Compound; Space group; Method; Result
Ti6PdAu; Pm-3; r²SCAN; "electrons per atom (filled shells, Ti 3d) 3.0; band centre from the Fermi level (filled shells, Ti 3d) -1.21 eV; electrons per atom (filled shells, Pd 4d) 9.1; band centre from the Fermi level (filled shells, Pd 4d) -3.86 eV; electrons per atom (filled shells, Au 5d) 9.4; band centre from the Fermi level (filled shells, Au 5d) -5.68 eV"
Sr2Pd4SnGe3; P-4m2; r²SCAN; "electrons per atom (filled shells, Pd 4d) 9.3; band centre from the Fermi level (filled shells, Pd 4d) -3.44 eV; electrons per atom (filled shells, Sn 5s) 1.5; band centre from the Fermi level (filled shells, Sn 5s) -7.47 eV; electrons per atom (filled shells, Sn 5p) 2.8; band centre from the Fermi level (filled shells, Sn 5p) -3.01 eV"
Sr₃Al₂Si₂; Immm; r²SCAN; "electrons per atom (filled shells, Al 3p) 2.6; band centre from the Fermi level (filled shells, Al 3p) -2.62 eV; electrons per atom (filled shells, Si 3p) 3.8; band centre from the Fermi level (filled shells, Si 3p) -2.07 eV"
Rb5Sb2Br2; Cmce; r2SCAN+rVV10; "electrons per atom (filled shells, Br 4p) 5.8; band centre from the Fermi level (filled shells, Br 4p) -4.05 eV"
PdPt₆Zn; P4/mmm; r²SCAN; "electrons per atom (filled shells, Pd 4d) 9.3; band centre from the Fermi level (filled shells, Pd 4d) -2.79 eV; electrons per atom (filled shells, Pt 5d) 9.0; band centre from the Fermi level (filled shells, Pt 5d) -3.37 eV; electrons per atom (filled shells, Zn 3d) 10; band centre from the Fermi level (filled shells, Zn 3d) -7.26 eV"
LaY2Mg3Rh2Pt; Amm2; r²SCAN; "electrons per atom (filled shells, La 5d) 2.5; band centre from the Fermi level (filled shells, La 5d) -2.29 eV; electrons per atom (filled shells, La 4f) 0.2; band centre from the Fermi level (filled shells, La 4f) -1.76 eV; electrons per atom (filled shells, Y 4d) 2.1; band centre from the Fermi level (filled shells, Y 4d) -2.18 eV"
NiAs-type beryllium telluride; -; r²SCAN; "electrons per atom (filled shells, Te 5s) 1.6; band centre from the Fermi level (filled shells, Te 5s) -11.35 eV; electrons per atom (filled shells, Te 5p) 4.1; band centre from the Fermi level (filled shells, Te 5p) -3.24 eV"
AuInSn₂; Cmcm; r²SCAN; "electrons per atom (filled shells, Au 5d) 9.6; band centre from the Fermi level (filled shells, Au 5d) -5.28 eV; electrons per atom (filled shells, In 5s) 1.5; band centre from the Fermi level (filled shells, In 5s) -4.68 eV; electrons per atom (filled shells, In 5p) 1.6; band centre from the Fermi level (filled shells, In 5p) -3.96 eV"
Y₂RhPd₃Ge₄; P4̄m2; r²SCAN; "electrons per atom (filled shells, Y 4d) 2.0; band centre from the Fermi level (filled shells, Y 4d) -2.59 eV; electrons per atom (filled shells, Rh 4d) 8.4; band centre from the Fermi level (filled shells, Rh 4d) -2.91 eV; electrons per atom (filled shells, Pd 4d) 9.2; band centre from the Fermi level (filled shells, Pd 4d) -4.03 eV"
Pd₂AuZn₅; I4/mmm; r²SCAN; "electrons per atom (filled shells, Pd 4d) 9.6; band centre from the Fermi level (filled shells, Pd 4d) -3.31 eV; electrons per atom (filled shells, Au 5d) 9.8; band centre from the Fermi level (filled shells, Au 5d) -5.34 eV; electrons per atom (filled shells, Zn 3d) 10; band centre from the Fermi level (filled shells, Zn 3d) -7.72 eV"
Cu₂Au₈In; C2/m; r²SCAN; "electrons per atom (filled shells, Cu 3d) 9.8; band centre from the Fermi level (filled shells, Cu 3d) -2.36 eV; electrons per atom (filled shells, Au 5d) 9.7; band centre from the Fermi level (filled shells, Au 5d) -4.58 eV; electrons per atom (filled shells, In 5s) 1.4; band centre from the Fermi level (filled shells, In 5s) -6.21 eV"
C₁₂H₁₀MgO₅S; C2/c; r2SCAN+rVV10; "electrons per atom (filled shells, S 3p) 1.7; band centre from the valence band top (filled shells, S 3p) -7.62 eV"
RbNaMnCl₄; P2₁/m; r2SCAN+U+rVV10; "electrons per atom (filled shells, Rb 4p) 6.0; band centre from the valence band top (filled shells, Rb 4p) -9.31 eV; electrons per atom (filled shells, Mn 3d) 5.2; band centre from the valence band top (filled shells, Mn 3d) -2.50 eV; electrons per atom (filled shells, Cl 3p) 5.7; band centre from the valence band top (filled shells, Cl 3p) -1.97 eV"
SrSnTe₂; P2₁/c; r2SCAN+rVV10; "electrons per atom (filled shells, Sn 5s) 1.9; band centre from the valence band top (filled shells, Sn 5s) -6.11 eV; electrons per atom (filled shells, Sn 5p) 2.0; electrons per atom (filled shells, Te 5s) 1.8; band centre from the valence band top (filled shells, Te 5s) -10.95 eV; electrons per atom (filled shells, Te 5p) 4.9"
Cr3NiAs4; P2/m; r²SCAN; "electrons per atom (filled shells, Cr 3d) 5.0; band centre from the Fermi level (filled shells, Cr 3d) -2.36 eV; electrons per atom (filled shells, Ni 3d) 8.7; band centre from the Fermi level (filled shells, Ni 3d) -2.68 eV; electrons per atom (filled shells, As 4s) 1.6; band centre from the Fermi level (filled shells, As 4s) -11.41 eV"
Fe₅RhIr₆; Cmmm; r²SCAN; "electrons per atom (filled shells, Fe 3d) 6.5; band centre from the Fermi level (filled shells, Fe 3d) -3.64 eV; electrons per atom (filled shells, Rh 4d) 8.2; band centre from the Fermi level (filled shells, Rh 4d) -3.07 eV; electrons per atom (filled shells, Ir 5d) 8.0; band centre from the Fermi level (filled shells, Ir 5d) -3.31 eV"